ωB97M-V//ωB97X-D3(BJ) predicts that the gas-phase dissociation MoBr(CO)⁺ → Mo(CO)⁺ + Br (remark: not checked against measurements) has a dissociation energy at 0 K of 2.47 eV.

ωB97M-V//ωB97X-D3(BJ) gives the gas-phase dissociation Al(EtCp)Me2⁺ → AlMe2⁺ + EtCp (remark: not checked against measurements) a dissociation energy at 0 K of 1.89 eV.

ωB97M-V//ωB97X-D3(BJ) predicts that the gas-phase dissociation SnCl(OMe)⁺ → SnCl⁺ + OCH3 (remark: not checked against measurements) has a dissociation energy at 0 K of 1.24 eV.

ωB97M-V//ωB97X-D3(BJ) predicts that the gas-phase dissociation Ta(O)Me⁺ → TaO⁺ + CH3 (remark: not checked against measurements) has a dissociation energy at 0 K of 3.31 eV.

ωB97M-V//ωB97X-D3(BJ) predicts that the gas-phase dissociation SnMe2Br⁻ → SnMeBr + CH3⁻ (remark: not checked against measurements) has a dissociation energy at 0 K of 3.71 eV.

ωB97M-V//ωB97X-D3(BJ) gives the gas-phase dissociation CHF2CN⁺ → CHFCN⁺ + F (parent molecule: difluoroacetonitrile) (remark: not checked against measurements) a dissociation energy at 0 K of 1.34 eV.

ωB97M-V//ωB97X-D3(BJ) predicts that bond cleavage in gaseous SiF₃(NCO)⁻ yielding SiF₂(NCO)⁻ and a neutral F atom (remark: not checked against measurements) has a dissociation energy at 0 K of 4.58 eV.

ωB97M-V//ωB97X-D3(BJ) gives the gas-phase dissociation AlCl2(NHMe)⁻ → AlCl(NHMe) + Cl⁻ (remark: not checked against measurements) a dissociation energy at 0 K of 2.13 eV.